DFT results

When interstitial O near the interface of amorphous Al2O3 on amorphous In3GaZn2O8 (3.4 Å into the amorphous In3GaZn2O8 from interface 2, bonded to 1 In + 1 O + 1 Zn at charge 0, bonded to 1 In + 2 Zn at charge -2) is calculated with DFT-HSE06 (remark: one site in one model; shallow levels aren't counted; the defect moves or rebonds away from this site; its depth differs with its charge), the stable charge state at the VBM of amorphous In3GaZn2O8 is 0.00 e and the stable charge state at the CBM of amorphous In3GaZn2O8 is -2 e.